AlSc3O6 (space group R-3), O-site Br (site 2 of 2), substituted fraction x = 1/24 by r²SCAN -> net spin magnetization integrated over the cell 1 Bohr magnetons, largest atomic spin magnetic moment 0.206 Bohr magnetons